Computed values

Calculations on the point defect Pb_In in AgZn2InTe4 [I-42m, tetragonal] (1 in 4) with HSE (remark: doubtful) yield a theoretical maximum bandgap in the neighbourhood of the Fermi energy of 0.486 eV, a total magnetization of the cell of 0.500 μ_B and a maximum atom-resolved spin moment of 0.062 μ_B.

Calculations on a neutral Te vacancy (site 1 of 5) in Cd4ZnTe5 [Cm] (30-atom cell) with AM05 yield a theoretical maximum bandgap in the neighbourhood of the Fermi energy of 1.133 eV and a theoretical energy of the lowest unoccupied state relative to the highest occupied state of 1.133 eV. Experimentally, Cd0.8Zn0.2Te (alloy, F-43m) has an optical gap of 1.57 eV (300 K, transmission cut-on energy, optical transmission).